{"compound": "Ti2W intermetallic", "space_group": "P21/m", "system": "(010) slab, 8.9-Å-thick slab", "method": "r2SCAN+SOC", "work function Φ [eV]": 4.37}
{"compound": "HfPo", "space_group": "P63/mmc", "system": "(11-20) surface, 9.3 Å film", "method": "WC", "work function Φ [eV]": 3.60}
{"compound": "Cs5H4Br", "space_group": "C2/m", "method": "HSE06 hybrid DFT", "calculated width of the largest electronic gap close to E_F [eV]": 3.871, "calculated HOMO-LUMO gap [eV]": 3.871}
{"compound": "PdGaAl", "space_group": "I4mm", "system": "(100) surface, 5.0 Å film", "method": "HISS", "calculated electronic band gap [eV]": 0.00}
{"compound": "Fe5B2Si", "space_group": "Fmmm", "method": "optB88-vdW", "DOS within ~0.4 eV of E_F [states/eV per atom]": 0.947, "spin polarization near the Fermi level [%]": -40.23, "max. atomic spin moment m_s [Bohr magnetons]": 1.798}
{"compound": "HgTeSe2", "space_group": "C2/m", "system": "sheet, 5 layers", "method": "r2SCAN+D3(BJ)", "VBM depth below vacuum [eV]": 5.20}
{"compound": "sodium strontium cobalt oxide (Na2SrCoO4)", "space_group": "I-4", "system": "(100) slab, 14.2-Å-thick slab", "method": "r2SCAN meta-GGA", "average nearest-neighbor distance [Å]": 1.989, "height difference between the highest and lowest nuclei in the film [Å]": 13.26, "shortest interatomic contact [Å]": 1.703}
{"compound": "Ba2NiPtO6", "space_group": "P3m1", "method": "GW (G0W0 from PBEsol)", "calculated electronic band gap [eV]": 2.23}
{"compound": "In2Ga2STe5", "space_group": "Cm", "system": "neutral In vacancy (next to 1 S and 3 Te), 30-atom cell, from the pure elements", "method": "SG4", "remark": "doubtful: it includes the strain energy of another functional's geometry", "E_form [eV]": 1.34}
{"compound": "lanthanum tin bismuth telluride (La8SnBi4Te3)", "space_group": "R-3m", "method": "HSE06 hybrid DFT", "DOS within ~0.4 eV of E_F [states/eV per atom]": 0.267}
{"compound": "CaYSeS", "space_group": "R3m", "system": "(11-20) slab, 5.9-Å-thick slab", "method": "DFT (PBEsol)", "DOS within ~0.2 eV of E_F [states/eV per atom]": 0.491}
{"compound": "YSO", "space_group": "Cmce", "system": "(110) slab, 5.1-Å-thick slab", "method": "DFT (PBEsol)", "EA [eV]": 2.57}
{"compound": "barium strontium silicide (BaSrSi)", "space_group": "Pnma", "method": "r2SCAN meta-GGA", "bulk modulus B_0 [GPa]": 29}
{"compound": "In2SnTe", "space_group": "I-42d", "method": "r2SCAN meta-GGA", "calculated HOMO-LUMO gap [eV]": 0.000}
{"compound": "Y2Pt4InAl", "space_group": "P-3m1", "method": "DFT (PBEsol)", "bulk modulus B_0 [GPa]": 142}
{"compound": "Y3PS2", "space_group": "P-3m1", "system": "(11-20) slab, 7.8-Å-thick slab", "method": "DFT (PBEsol)", "work function Φ [eV]": 3.11}
{"compound": "Ca6SnSiO2", "space_group": "Pmma", "method": "HSE06 hybrid DFT", "calculated electronic band gap [eV]": 0.44}
{"compound": "praseodymium aluminum hydride (PrAlH6)", "space_group": "R-3m", "method": "HSE03", "max. atomic spin moment m_s [Bohr magnetons]": 1.889}
{"compound": "Mg4Hf3ZrCu3AgIn4", "space_group": "R3m", "method": "r2SCAN meta-GGA", "remark": "doubtful", "DOS within ~0.4 eV of E_F [states/eV per atom]": 0.407}
{"compound": "GaAl2PAs2", "space_group": "Immm", "system": "(100) surface, 3.6 Å film", "method": "r2SCAN meta-GGA", "EA [eV]": 4.60}
{"compound": "Na2SiTeO6", "space_group": "R3", "method": "HSE06 hybrid DFT", "calculated width of the largest electronic gap close to E_F [eV]": 5.401, "calculated HOMO-LUMO gap [eV]": 5.401}
{"compound": "Ta2VO6", "space_group": "C2/m", "system": "(010) surface, 5.6 Å film", "method": "TM", "net spin moment [Bohr magnetons per atom]": 0.33}
{"compound": "sodium molybdenum fluoride (NaMoF6)", "space_group": "Fm-3m", "system": "(001) slab, 12.6-Å-thick slab", "method": "r2SCAN meta-GGA", "work function Φ [eV]": 5.90}
{"compound": "scheelite RbReO4", "system": "(001) slab, 13.0-Å-thick slab", "method": "HSE06 hybrid DFT", "average nearest-neighbor distance [Å]": 1.928, "height difference between the highest and lowest nuclei in the film [Å]": 11.81, "shortest interatomic contact [Å]": 1.714}